Computed values

At the RPBE level, the (111) surface plane of U4Ru7Ge6 (#229) shows an adsorption energy of N2 by RPBE of -0.15 eV.